DFT results

- ZnSnF6 (01-12) (R-3)/SiO2 (10-10) (P3221) junction: r²SCAN+rVV10 with HSE06 band edges conduction band step from SiO2 to ZnSnF6 -2.48 eV